Computed values

Pb3CdTe4 (space group Amm2); rev-vdW-DF2; volume 33 A^3/atom
Sc2PdCu2 (space group I4/mmm); HISS; volume 16 A^3/atom